## MgAuIn (P-62m, #189)
DFT (r2SCAN) results
bare conduction-electron plasma energy Ep: 6.55 eV
minimum unscreened plasma energy over polarizations: 6.40 eV
lowest plasmon excitation energy: 10.25 eV
plasmonic quality factor −ε1/ε2 at 633 nm: 1.2
absorptance averaged over the solar spectrum in the opaque limit: 20 %
fraction of daylight transmitted by a 10-nm-thick film: 20 %

## MgCu2Al (Fm-3m, #225)
DFT (r2SCAN) results
bare conduction-electron plasma energy Ep: 7.78 eV
lowest plasmon excitation energy: 14.93 eV
absorptance averaged over the solar spectrum in the opaque limit: 29 %
fraction of daylight transmitted by a 10-nm-thick film: 11 %
average imaginary part of the interband relative permittivity (800–2500 nm): 10

## ScCu (Cmcm, #63)
DFT (r2SCAN) results
bare conduction-electron plasma energy Ep: 3.52 eV
minimum unscreened plasma energy over polarizations: 2.83 eV
lowest plasmon excitation energy: 13.03 eV
plasmonic quality factor −ε1/ε2 at 633 nm: 0.81
absorptance averaged over the solar spectrum in the opaque limit: 39 %
fraction of daylight transmitted by a 10-nm-thick film: 42 %

## SrRhCu2 (Pmmn, #59)
DFT (r2SCAN) results
bare conduction-electron plasma energy Ep: 3.43 eV
minimum unscreened plasma energy over polarizations: 1.95 eV
lowest plasmon excitation energy: 6.72 eV
absorptance averaged over the solar spectrum in the opaque limit: 46 %
fraction of daylight transmitted by a 10-nm-thick film: 27 %
width of the hyperbolic frequency range: 0.00 eV

## Sc4Pd2Pt (R-3m, #166)
DFT (r2SCAN) results
bare conduction-electron plasma energy Ep: 3.40 eV
minimum unscreened plasma energy over polarizations: 3.26 eV
lowest plasmon excitation energy: 11.34 eV
plasmonic quality factor −ε1/ε2 at 633 nm: 0.38
absorptance averaged over the solar spectrum in the opaque limit: 44 %
fraction of daylight transmitted by a 10-nm-thick film: 43 %

## Ba2Au4SnBi3 (P-4m2, #115)
r2SCAN+rVV10 results
bare conduction-electron plasma energy Ep: 3.44 eV
minimum unscreened plasma energy over polarizations: 2.24 eV
lowest plasmon excitation energy: 10.82 eV
plasmonic quality factor −ε1/ε2 at 633 nm: 0.08
absorptance averaged over the solar spectrum in the opaque limit: 43 %
fraction of daylight transmitted by a 10-nm-thick film: 27 %

## W13Mo3 (Amm2, #38)
DFT (r2SCAN) results
bare conduction-electron plasma energy Ep: 7.04 eV
lowest plasmon excitation energy: 10.45 eV
absorptance averaged over the solar spectrum in the opaque limit: 38 %
fraction of daylight transmitted by a 10-nm-thick film: 16 %
width of the hyperbolic frequency range: 0.00 eV
average imaginary part of the interband relative permittivity (800–2500 nm): 21

## SrRhSb2 (Cmcm, #63)
r2SCAN+rVV10 results
bare conduction-electron plasma energy Ep: 3.67 eV
minimum unscreened plasma energy over polarizations: 2.41 eV
lowest plasmon excitation energy: 14.02 eV
plasmonic quality factor −ε1/ε2 at 633 nm: 0.04
absorptance averaged over the solar spectrum in the opaque limit: 46 %
fraction of daylight transmitted by a 10-nm-thick film: 34 %

## Y2CuSi3 (P6/mmm, #191)
DFT (r2SCAN) results
bare conduction-electron plasma energy Ep: 3.42 eV
minimum unscreened plasma energy over polarizations: 3.03 eV
lowest plasmon excitation energy: 15.60 eV
absorptance averaged over the solar spectrum in the opaque limit: 48 %
fraction of daylight transmitted by a 10-nm-thick film: 23 %
width of the hyperbolic frequency range: 0.00 eV

## PdAg2Au3 (P2_1/m, #11)
DFT (r2SCAN) results
bare conduction-electron plasma energy Ep: 6.58 eV
minimum unscreened plasma energy over polarizations: 6.02 eV
plasmonic quality factor −ε1/ε2 at 633 nm: 0.82
absorptance averaged over the solar spectrum in the opaque limit: 28 %
fraction of daylight transmitted by a 10-nm-thick film: 37 %
width of the hyperbolic frequency range: 0.00 eV

## VMoIrSi (F-43m, #216)
DFT (r2SCAN) results
bare conduction-electron plasma energy Ep: 2.73 eV
lowest plasmon excitation energy: 21.28 eV
absorptance averaged over the solar spectrum in the opaque limit: 42 %
fraction of daylight transmitted by a 10-nm-thick film: 8 %
average imaginary part of the interband relative permittivity (800–2500 nm): 15

## Zr2Al (I4/mcm, #140)
DFT (r2SCAN) results
bare conduction-electron plasma energy Ep: 3.78 eV
minimum unscreened plasma energy over polarizations: 3.43 eV
lowest plasmon excitation energy: 6.06 eV
absorptance averaged over the solar spectrum in the opaque limit: 43 %
fraction of daylight transmitted by a 10-nm-thick film: 23 %
width of the hyperbolic frequency range: 0.00 eV

## Ru2TiAl (P4/mmm, #123)
DFT (r2SCAN) results
bare conduction-electron plasma energy Ep: 5.26 eV
minimum unscreened plasma energy over polarizations: 4.70 eV
lowest plasmon excitation energy: 16.78 eV
absorptance averaged over the solar spectrum in the opaque limit: 47 %
fraction of daylight transmitted by a 10-nm-thick film: 18 %
width of the hyperbolic frequency range: 0.00 eV

## Hf4SnC2Te (P-6m2)
DFT (r2SCAN) results
bare conduction-electron plasma energy Ep: 4.36 eV
minimum unscreened plasma energy over polarizations: 2.13 eV
lowest plasmon excitation energy: 18.90 eV
plasmonic quality factor −ε1/ε2 at 633 nm: 0.03
absorptance averaged over the solar spectrum in the opaque limit: 46 %
fraction of daylight transmitted by a 10-nm-thick film: 34 %

## BaRhPdAs2 (I-4m2, #119)
DFT (r2SCAN) results
bare conduction-electron plasma energy Ep: 4.31 eV
minimum unscreened plasma energy over polarizations: 2.75 eV
lowest plasmon excitation energy: 11.47 eV
plasmonic quality factor −ε1/ε2 at 633 nm: 0.10
absorptance averaged over the solar spectrum in the opaque limit: 49 %
fraction of daylight transmitted by a 10-nm-thick film: 51 %

## zirconium monosulfide (P6_3/mmc, #194)
DFT (r2SCAN) results
bare conduction-electron plasma energy Ep: 3.76 eV
lowest plasmon excitation energy: 20.32 eV
plasmonic quality factor −ε1/ε2 at 633 nm: 0.14
absorptance averaged over the solar spectrum in the opaque limit: 44 %
fraction of daylight transmitted by a 10-nm-thick film: 27 %
width of the hyperbolic frequency range: 0.00 eV

## Yb2FeS4 thiospinel
DFT (r2SCAN) results
bare conduction-electron plasma energy Ep: 0.27 eV
lowest plasmon excitation energy: 18.01 eV
absorptance averaged over the solar spectrum in the opaque limit: 77 %
fraction of daylight transmitted by a 10-nm-thick film: 63 %
average imaginary part of the interband relative permittivity (800–2500 nm): 4.8

## La8PdGa2 (C2/m)
DFT (r2SCAN) results
bare conduction-electron plasma energy Ep: 2.11 eV
minimum unscreened plasma energy over polarizations: 1.78 eV
lowest plasmon excitation energy: 10.94 eV
plasmonic quality factor −ε1/ε2 at 633 nm: 0.33
absorptance averaged over the solar spectrum in the opaque limit: 35 %
fraction of daylight transmitted by a 10-nm-thick film: 20 %

## V2W3Al (C2/m)
DFT (r2SCAN) results
bare conduction-electron plasma energy Ep: 2.70 eV
minimum unscreened plasma energy over polarizations: 2.40 eV
lowest plasmon excitation energy: 22.57 eV
absorptance averaged over the solar spectrum in the opaque limit: 40 %
fraction of daylight transmitted by a 10-nm-thick film: 18 %
width of the hyperbolic frequency range: 0.00 eV

## NaAgCl3 (R-3c, #167)
DFT (r2SCAN) results
bare conduction-electron plasma energy Ep: 2.85 eV
minimum unscreened plasma energy over polarizations: 2.78 eV
lowest plasmon excitation energy: 13.77 eV
absorptance averaged over the solar spectrum in the opaque limit: 66 %
fraction of daylight transmitted by a 10-nm-thick film: 79 %
width of the hyperbolic frequency range: 0.00 eV

## MgZr5N6 (C2/m, #12)
DFT (r2SCAN) results
bare conduction-electron plasma energy Ep: 5.71 eV
minimum unscreened plasma energy over polarizations: 4.72 eV
lowest plasmon excitation energy: 2.73 eV
transparency bandwidth above the plasmon resonance: 0.04 eV
plasmonic quality factor −ε1/ε2 at 633 nm: 2.7
absorptance averaged over the solar spectrum in the opaque limit: 30 %

## SmIr4B4 (P4_2/n, #86)
DFT (r2SCAN) results
bare conduction-electron plasma energy Ep: 2.46 eV
minimum unscreened plasma energy over polarizations: 1.69 eV
lowest plasmon excitation energy: 20.82 eV
absorptance averaged over the solar spectrum in the opaque limit: 51 %
fraction of daylight transmitted by a 10-nm-thick film: 23 %
width of the hyperbolic frequency range: 0.00 eV

## Zr2PtAuAl2 (P-6m2)
DFT (r2SCAN) results
bare conduction-electron plasma energy Ep: 4.15 eV
minimum unscreened plasma energy over polarizations: 3.63 eV
lowest plasmon excitation energy: 15.05 eV
absorptance averaged over the solar spectrum in the opaque limit: 46 %
fraction of daylight transmitted by a 10-nm-thick film: 22 %
width of the hyperbolic frequency range: 0.00 eV

## BaAu2As2 (P21/m)
DFT (r2SCAN) results
bare conduction-electron plasma energy Ep: 3.69 eV
minimum unscreened plasma energy over polarizations: 2.24 eV
lowest plasmon excitation energy: 11.95 eV
absorptance averaged over the solar spectrum in the opaque limit: 49 %
fraction of daylight transmitted by a 10-nm-thick film: 37 %
width of the hyperbolic frequency range: 0.00 eV

## BaInSi (P6_3/mmc, #194)
DFT (r2SCAN) results
bare conduction-electron plasma energy Ep: 2.68 eV
lowest plasmon excitation energy: 10.91 eV
absorptance averaged over the solar spectrum in the opaque limit: 58 %
fraction of daylight transmitted by a 10-nm-thick film: 27 %
width of the hyperbolic frequency range: 0.00 eV
average imaginary part of the interband relative permittivity (800–2500 nm): 8.9

## Ca2AuSn (Amm2)
DFT (r2SCAN) results
bare conduction-electron plasma energy Ep: 3.36 eV
minimum unscreened plasma energy over polarizations: 2.04 eV
lowest plasmon excitation energy: 5.79 eV
absorptance averaged over the solar spectrum in the opaque limit: 46 %
fraction of daylight transmitted by a 10-nm-thick film: 30 %
width of the hyperbolic frequency range: 0.48 eV

## CoNiP (F-43m, #216)
DFT (r2SCAN) results
bare conduction-electron plasma energy Ep: 4.74 eV
plasmonic quality factor −ε1/ε2 at 633 nm: 0.27
absorptance averaged over the solar spectrum in the opaque limit: 41 %
fraction of daylight transmitted by a 10-nm-thick film: 30 %
average imaginary part of the interband relative permittivity (800–2500 nm): 31

## HfZrRh (P4/nmm, #129)
DFT (r2SCAN) results
bare conduction-electron plasma energy Ep: 4.06 eV
minimum unscreened plasma energy over polarizations: 3.30 eV
lowest plasmon excitation energy: 13.43 eV
absorptance averaged over the solar spectrum in the opaque limit: 41 %
fraction of daylight transmitted by a 10-nm-thick film: 18 %
width of the hyperbolic frequency range: 0.00 eV

## LaInBi2 (P4/mmm, #123)
r2SCAN+rVV10 results
bare conduction-electron plasma energy Ep: 4.62 eV
minimum unscreened plasma energy over polarizations: 4.01 eV
lowest plasmon excitation energy: 10.95 eV
plasmonic quality factor −ε1/ε2 at 633 nm: 0.28
absorptance averaged over the solar spectrum in the opaque limit: 38 %
fraction of daylight transmitted by a 10-nm-thick film: 30 %

## CaPd3Au2 (P6/mmm, #191)
DFT (r2SCAN) results
bare conduction-electron plasma energy Ep: 4.57 eV
minimum unscreened plasma energy over polarizations: 3.89 eV
lowest plasmon excitation energy: 7.30 eV
plasmonic quality factor −ε1/ε2 at 633 nm: 0.44
absorptance averaged over the solar spectrum in the opaque limit: 39 %
fraction of daylight transmitted by a 10-nm-thick film: 28 %

## Nb2VW (Fm-3m, #225)
DFT (r2SCAN) results
bare conduction-electron plasma energy Ep: 5.14 eV
lowest plasmon excitation energy: 11.40 eV
absorptance averaged over the solar spectrum in the opaque limit: 36 %
fraction of daylight transmitted by a 10-nm-thick film: 18 %
average imaginary part of the interband relative permittivity (800–2500 nm): 50

## Nb2O3 (C2/c)
DFT (r2SCAN) results
bare conduction-electron plasma energy Ep: 1.94 eV
minimum unscreened plasma energy over polarizations: 1.35 eV
lowest plasmon excitation energy: 14.16 eV
absorptance averaged over the solar spectrum in the opaque limit: 66 %
fraction of daylight transmitted by a 10-nm-thick film: 40 %
width of the hyperbolic frequency range: 0.00 eV